DFT results

Compound & Space group & System & Method & Remark & Result \\
\hline
rhombohedral ZrVWC₂ & R3m & (0001)-plane biaxial strain: -1.2% & PBEsol & - & lattice parameter a 3.055 angstrom; unit-cell edge length c 21.93 angstrom; D_calc 9.837 g cm⁻³; average nearest-neighbor distance ⟨dNN⟩ 2.116 angstrom; min. Zr–1NN distance 2.222 angstrom; longest center-to-vertex distance in the Zr coordination polyhedron 2.222 angstrom \\
rhombohedral In₂PAs & R3m & (0001) plane strained biaxially by +3%, remaining dimensions unchanged & PBEsol & - & E_strain 20.31 meV atom⁻¹; mean in-plane stress (negative in compression) 3.803 GPa \\
trigonal TiSiC₂ & P3m1 & same cell size and shape as ZrSiC₂ & PBEsol & doubtful & harmonic average of the effective mass of holes over crystal directions 1.720 mₑ \\
monoclinic NbMo₃N₄ & P2/m & under uniaxial strain of -0.5% in the [001] direction & r²SCAN & - & lattice parameter a 4.968 angstrom; b lattice parameter 2.884 angstrom; unit-cell edge length c 5.682 angstrom; D_calc 8.909 g cm⁻³; average nearest-neighbor distance ⟨dNN⟩ 2.178 angstrom; min. N–1NN distance 2.170 angstrom \\
trigonal Mn₃PtNi₂Sb₃ & P3m1 & (0001)-plane biaxial strain: -2% & SevenNet-0 (machine-learned potential) & - & V/N 18.1 Å³ per atom \\
rhombohedral CuHFCl & R3m & (0001)-plane biaxial strain: +2% & PBE+D3(BJ) & - & E_strain 3.904 meV atom⁻¹; mean in-plane stress (negative in compression) 1.747 GPa \\
rhombohedral GeSi₅N₈ & R3̄m & pressure: 6 GPa & AM05 & doubtful & harmonic average of the effective mass of holes over crystal directions 0.999 mₑ \\
rhombohedral Co₃Ge₂S₂ & R3̄m & under uniaxial strain of -2.4% in the [0001] direction & PBEsol & - & net magnetization 0.09 Bohr magnetons per atom \\